DFT results

| Compound | Functional | Interfacial dipole [eV] |
|---|---|---|
| BeO2H2(001) deposited on AgLaOS(001) | r²SCAN+rVV10 | -0.519 |